* SrMg$_2$BiSb [Cmcm]: optB88-vdW ΔH$_f$ -0.69 eV per atom